{"formula": "Sc₂Ir₅P₂", "sg": "P4/mmm", "xc": "r2SCAN meta-GGA", "modulus of elasticity in shear [GPa]": 126, "tensile modulus [GPa]": 321, "Poisson coefficient": 0.27, "ρ [g/cm³]": 13.7, "inverse volume compressibility [GPa]": 234, "universal anisotropy index (5G_V/GR + KV/KR − 6)": 0.04}
{"formula": "Hf₂Ta₂C₃", "sg": "C2/m", "xc": "r2SCAN meta-GGA", "modulus of elasticity in shear [GPa]": 144, "tensile modulus [GPa]": 358, "Poisson coefficient": 0.25, "ρ [g/cm³]": 13.6, "inverse volume compressibility [GPa]": 237, "universal anisotropy index (5G_V/GR + KV/KR − 6)": 0.11}